DFT results

At the PBEsol ΔSCF on r²SCAN+rVV10 geometries level, an O atom (bonded to H and C; donating an H bond to N) of intact adsorbed HCOOH on bare AlN(10-10) (coverage 1.08 per nm²) (remark: its lab check passed, but had no case like this; at best metastable, as a reacted form is lower) shows an O 1s BE (vs. E_vac of the adsorbate-free surface, one-point calibration to experiment) of 536.83 eV. According to HSE06 hybrid DFT, Gd/Ta co-doped tetragonal ZrO2 (P42/nmc) with 12.5% Gd and 12.5% Ta on the cation sites (fully relaxed, single Zr24Gd4Ta4O64 SQS) (remark: not checked against measurements) has a mean optical dielectric constant of 4.68. According to PBE0-D3(BJ)//ωB97X-D3(BJ), the gas-phase dissociative electron attachment e⁻ + IrMeCl2 → IrMeCl⁻ (rearranged) + Cl (remark: not checked against measurements; a ground state's spin is unsure) has a thermochemical threshold E_th(0 K) of 1.42 eV. According to HSE06 hybrid DFT, Mg_i in diamond cubic silicon in Fd-3m (ground-state configuration in each charge state) (remark: unreliable, as a carrier is only weakly bound; a charge isn't stable at this strain) has a CTL (+1/0) referenced to the valence band edge, cell volume changed hydrostatically by -1.5% of 1.124 eV, a (+1/0) charge transition level above the VBM at -2% biaxial strain in the (001) plane of 0.944 eV, a (+1/0) charge transition level above the VBM at +2% biaxial strain in the (001) plane of 0.885 eV, a thermodynamic transition level ε(+1/0) relative to the valence band maximum, uniaxial stress along [110] giving -1% strain of 1.049 eV and a thermodynamic transition level ε(+1/0) relative to the valence band maximum, uniaxial stress along [110] giving +1% strain of 1.065 eV. According to PBEsol on HSE06 geometries, Co_Ga in InGaZnO4 (IGZO) in P2/m (Ga and Zn ordered in rows, charge +1, spin 3/2, about Cs symmetry, nucleus: In with 6 O at 2.15 to 2.31 Å, 3.68 Å from the atom with the most spin) (remark: the ground state is unsure) has a NQCC of ¹¹⁵In of 213 MHz and a ∫(ρ↑ − ρ↓) dV over the atom's Voronoi cell of 0.000 electrons. At the r2SCAN meta-GGA level, the H-doped Σ3(110) twist grain boundary in bcc molybdenum (0.84 nm² per solute atom) (remark: not checked against measurements) shows a solute segregation energy at the fracture surface, lowest-energy site of both surfaces, relative to an interstitial site in bulk Mo (negative means attraction to the surface) of -1.39 eV. According to HSE06 ΔSCF on r²SCAN+rVV10 geometries, a C atom (bonded to 2 H and 2 C; the lower in binding energy of 2 such) of intact adsorbed BuSH on dried a-SiO2 with strained, exposed Si atoms and 1.4 free OH groups per nm² (surface coverage 0.69 nm⁻²) (remark: not checked against measurements; one small patch, and a learned potential made the glass; the surface is metastable, as it has a lower form) has a core-level C 1s binding-energy shift (relative to C bonded to 2 H and 2 C in gaseous BuSH, 1.52 and 1.53 Å from its heavy neighbours) of 0.05 eV. According to r²SCAN+rVV10, Ti-substituted Pca2₁ HfO2, 6.25% of cation sites ((111) thin film under -2% epitaxial strain, equal biaxial, one Hf30Ti2O64 SQS supercell, single-domain, Cartesian 1 along the longest lattice vector of the polar cell, 3 along +P with fluorite as the zero of polarization) (remark: not checked against measurements) has a piezoelectric modulus d33,f of a laterally clamped film along the surface normal of -2.01 pm/V. According to r²SCAN+rVV10, antipolar orthorhombic (Pbca) HfO2 with Y on 6.25% of cation sites, compensating vacancies on 1.56% and uncompensated vacancies on 1.56% of O sites (fully relaxed, single Hf30Y2O62 SQS) has an average Bader charge of Y of 2.25 e, an average Bader charge of Hf of 2.68 e and an average Bader charge of O of -1.37 e. At the DFT (PBEsol) level, interstitial F in zinc-blende InP in F-43m (charge -1) shows an isotropic on-site force constant of F of 3.9 eV/Å². At the transition-state theory on r²SCAN+rVV10 level, the reaction Mg-O + H2O → Mg-OH + H-O of one molecule with one Mg-O bond in a-CaMgSi2O6 (at one 1.91 Å bond picked as typical, with the attacked Mg bonded to 4 O, and the leaving O to 1 Si, 1 Mg and 1 Ca at angles of 98° and 142° to the bond) (remark: not checked against measurements; a learned potential made the glass; other bonds change too; may be several orders of magnitude too high; the search is unsure in glasses with a metal; the attacked bond doesn't fully break; no tunnelling or back reaction) shows a log10 of the reaction rate per bond in s⁻¹ at 25 °C, in equilibrium with the gas at 1 bar of -14.7. According to a collision-limit estimate on ωB97M(2)//PBE0-D3(BJ), the gas-phase reaction [Y(tBu)3]2 → 2 Y(tBu)3 (remark: not checked against measurements) has an upper bound on log10(k∞/s⁻¹) at 200 °C of 0.4, an upper bound on log10(k∞/s⁻¹) at 300 °C of 4.0 and an upper bound on log10(k∞/s⁻¹) at 400 °C of 6.6. At the rev-vdW-DF2 level, gaseous GaC6H17N2, the monomer of Ga2(C4H11N2)2(Me)4 (C4H11N2 has SMILES CC(C)(C)N[NH-]) (from the crystal with space group Pca21, 4 formula units per primitive cell, an ordered model of a disordered crystal) shows a dipole moment μ of 1.02 D. According to HSE06 hybrid DFT, the (V_C + V_C) complex in beta-silicon carbide (3C polytype, charge state +1, S = 1/2, approximately Cs symmetry) has a total carbon spin population of 0.35 electrons and a total silicon spin population of 0.65 electrons. According to r²SCAN+rVV10, an M-phase (P21/c) ZrO2 (011) film with 8 layers of metal ions and vacuum on both sides (surface loading of 3 HCl for every 38 Å² of each face) (remark: not checked against measurements) has an average Bader charge on the cations of cation plane 1, counting inwards from the surface (mean of the two sides) of 2.63 e, an average Bader charge on the cations of cation plane 2, counting inwards from the surface (mean of the two sides) of 2.65 e, an average Bader charge on the cations of cation plane 3, counting inwards from the surface (mean of the two sides) of 2.67 e and an average Bader charge on the cations of cation plane 4, counting inwards from the surface (mean of the two sides) of 2.67 e. According to PBE0-D3(BJ)/SMD//B3LYP-D4, the aqueous cleavage of the Si-O bond of Si(OH)2-O in the ring Si(OH)2O(Si(OH)2O)2 (a cluster model of strained SiO2) by HF (3 further explicit waters, etchant at 1 mol/L, associative path) (remark: this method missed its lab check; the change with temperature is unreliable) has a log10 k (Eyring, per bond, k in s⁻¹, 80 °C, 1 M etchant) of 4.1. At the r2SCAN meta-GGA level, P21/c Hf0.5Zr0.5O2 with 6.25% of the cations replaced by Ti (fully relaxed, single Hf15Zr15Ti2O64 SQS) (remark: not checked against measurements) shows a shortest pseudocubic lattice parameter of 5.115 Å, an intermediate pseudo-cubic cell parameter of 5.183 Å and a length of the longest pseudocubic cell edge of 5.303 Å. At the HSE06 hybrid DFT level, the (V_O + V_Si) complex in zircon-type hafnium silicate (charge -3, spin 1/2, about Cs symmetry, nucleus: Hf with 7 O at 1.98 to 2.37 Å, 3.64 Å from the atom with the most spin) (remark: hardly checked against measurements for such a metal; the orbital term is left out, and may be large; the isotropic part lacks core polarization) shows a smallest-magnitude principal value of the ¹⁷⁷Hf hyperfine tensor of 86.8 MHz, a hafnium-177 hyperfine interaction tensor eigenvalue with the middle absolute value of 90.4 MHz and a ¹⁷⁷Hf principal hyperfine coupling constant (largest in magnitude) of 111 MHz. According to B2GP-PLYP-D3(BJ)//ωB97X-D3(BJ), the gas-phase dissociative ionization e⁻ + InF3(PMe3) → InF2(PMe3) + F⁺ + 2 e⁻ (remark: not checked against measurements) has a thermochemical threshold E_th(0 K) of 22.20 eV. At the HSE06 hybrid DFT level, N on O's site in amorphous In-Ga-Zn oxide (In:Ga:Zn = 2:3:1) (mean over 6 sites with 1 In + 2 Ga around the replaced O) (remark: a learned potential made the glass; not checked against measurements, and a related check on crystals missed; a single hole may be bound too weakly) shows a transition level ε(+1/0) measured down from the CBM of 1.09 eV, a transition level ε(0/-1) measured down from the CBM of 1.08 eV, a transition level ε(+1/0) measured from the VBM of 1.57 eV and a transition level ε(0/-1) measured from the VBM of 1.58 eV. According to r²SCAN+rVV10, the reaction O-H* + Mo(NtBu)2(NMe2)2 → O-Mo(NtBu)(NHtBu)(NMe2)2* (Mo(NtBu)2(NMe2)2 = bis(tert-butylimido)bis(dimethylamido)molybdenum) on amorphous MoO3 slab with a surface OH density of 4.1 per nm², modeling the native oxide on molybdenum (1.46 nm² supercell) (remark: one patch of a glass that a learned potential made) has a length of the new H-N bond in the product of 1.02 Å and a length of the new Mo-O bond in the product of 2.32 Å. According to ωB97X-D3(BJ), the transition state of the gas-phase reaction Hf(CH3CH(CH3)O)4 + SiH3OH → Hf(CH3CH(CH3)O)3(OSiH3) + CH3CH(CH3)OH (singlet path; second reactant: a molecular model of a lone silanol, in its smallest model; surface modeled: silica) has an unsigned imaginary frequency ν_i of 787 cm^-1 and a sum of Hirshfeld charges on the atoms of the first reactant of 0.08 e. At the r²SCAN+rVV10 level, the removal of one surface atom as SiF4(g) on β-Si3N4(0001) with 6.0 F and 6.0 NH per nm², after replacing 2.7 N per nm² by 3 F each (1.50 nm² cell) (remark: not checked against measurements; a rebuilt layer, which a real surface needn't reach; an upper bound; this coverage is unstable against its neighbours, or a lower structure was missed) shows a ΔE_rem (minimum over sites found, any ligands supplied by the surface) of 2.65 eV. According to r²SCAN with spin–orbit coupling + Boltzmann transport with a constant mean free path, ScPtGa in Pnma (r2SCAN-relaxed structure, b < a < c) (remark: the same calculation in r2SCAN missed its lab check; so anisotropic that a polycrystal's value can lie far from the mean) has an apparent carrier density 1/(e·abs(⟨R_H⟩)) at 295 K of 7.31 ×10²² cm⁻³ and a Hall mobility μ_H at 295 K per nanometer of mean free path of 0.581 cm²/Vs. According to r²SCAN+rVV10, the reaction Si-CH3 + HF → Si-F + CH4 of one molecule with one Si-CH3 bond in hydrogenated amorphous silicon carbonitride (a-SiCN:H, 39 at.% H, Si36N22C28H54 cell) (one bond selected for low E_product, r = 1.85 Å, θ(Si–C–X) = 108°/110°/114°, nearest neighbors of attacked Si: 2 N and 2 C, of leaving C: 3 H and 1 Si) (remark: the glass is a bond-switching model; the highest of 2 saddles) has a calculated Γ-point band gap of the cell at the transition state of 3.87 eV. At the PBEsol + defect scattering theory level, Co on Rh's site in Rh in Fm-3m (remark: the functionals differ widely) shows a specific residual resistivity (dilute limit) of 1.19 μΩ cm per at.%. According to ωB97M-V//ωB97X-D3(BJ), the gas-phase dissociative electron attachment e⁻ + RhCp(C4H6) → RhCp⁻ + 1,3-C4H6 (ligand: butadiene) (remark: not checked against measurements) has a thermochemical threshold E_th(0 K) of 2.55 eV. According to HSE06 on r²SCAN geometries, an O atom (bonded to 1 Ga and 3 Zn at 1.83 to 2.25 Å) in amorphous multicomponent oxide with In, Ga and Zn cations in a mole ratio of 1:3:6 (melt-quench model no. 1, without defects) (remark: such values missed their lab check; a learned potential made the glass) has a ¹⁷O quadrupolar coupling constant C_Q of 2.80 MHz. According to optB88-vdW//rev-vdW-DF2, the reaction SiI* → I* + Si* on Si-terminated C49-TiSi2(021) (axes a < c < b) (remark: the same calculation in rev-vdW-DF2 missed its lab check; the barrier may be too low, as DFT didn't follow the whole path) has a forward barrier E_a,fwd, referenced to the adsorbed reactant of 0.43 eV. According to HSE06 on r²SCAN+rVV10 geometries, (La_Hf, V_O) defect pair at the 180° domain wall parallel to (010) in the polar orthorhombic Pca2₁ phase of HfO2 (opposite sign of tetragonal distortion in the two domains, no polar-layer offset, local Pbca structure, defect of charge +1 at fractional coordinates (0, 0, 0) and (0.25, -0.25, -0.25) of the paraelectric parent, 3-coordinated oxygen site, wall area 53 Å² per defect) (remark: not checked against measurements; the defect's form is only metastable; uncorrected for its images' field, which can attract the wall; the defect changes its form as the wall passes) has an energy difference between the two domains (absolute value) of 0.359 eV. At the r2SCAN meta-GGA level, dissolved Ti in Al3Sc in Pm-3m (rich limits set by the pure elements or spontaneous vacancies, ignoring other compounds) (remark: this method missed its lab check; this route is in doubt) shows an activation energy for Al-vacancy-mediated diffusion at equilibrium under Al-rich conditions, referenced to the most stable site of 4.86 eV and a Q (V_Al mechanism, equilibrium, Sc-rich, from the most stable site) of 2.03 eV. At the r²SCAN-D4/SMD//B3LYP-D4 level, the reaction of the F⁻ anion with NbO(OH)2–ONbO(OH)2 (model compound for Nb2O5) that cleaves the Nb–O linkage in water (3 extra explicit H2O, [etchant] = 1 M, incoming ligand coordinates to the metal first) (remark: this method missed its lab check; includes the metal's uptake of water; the metal may hold too few waters; forms with a further bridge, which can be much lower, were left out) shows a G(reactant complex) − G(separated reactants) at 25 °C of -12.8 kJ mol⁻¹, a G(TS1) − G(separated reactants) for Nb–F formation at 25 °C of -1.7 kJ mol⁻¹, a relative Gibbs energy ΔG of the intermediate (bond uncleaved, incoming non-water group bound to the metal, 25 °C, separated reactants as zero) of -45.9 kJ mol⁻¹, a Gibbs energy at 25 °C of the second transition state, where the niobium–oxygen bond breaks, referenced to infinitely separated reactants of -1.1 kJ mol⁻¹ and a ΔG of the product complex vs. separated reactants (25 °C) of -17.9 kJ mol⁻¹.